Calculated properties

- Zn6SSe5 (space group P3m1): hybrid DFT (HSE06) calculated E_g (direct) 2.503 eV
- Ge₂S₂Sc₂Te₃ (space group #160): rVV10 G_Hill 16.25 GPa, VRH Young's modulus 43.40 GPa, elastic constant C11 62.99 GPa, elastic constant C12 37.37 GPa, elastic constant C13 35.03 GPa
- CdClIO₂PbSr (space group #8): DFT (PBEsol) compression modulus 29 GPa
- BaO₁₂Sn₄Sr₃ (space group #123): rigid-ion Morse (force field) compression modulus 155 GPa
- Ta3As5 (space group Cmcm): hybrid DFT (HSE06) calculated band-gap energy 0.0 eV
- As₂BrLaO₄ (space group #123): DFT-LDA volume 15 Å³ per atom
- KLiAgVTe4 (space group I-4): PET-MAD-S 1.6+D3(BJ) (machine-learned potential) volume 31 Å³ per atom
- GaO₃Sc (space group #54): N12-SX calculated E_g (direct) 5.645 eV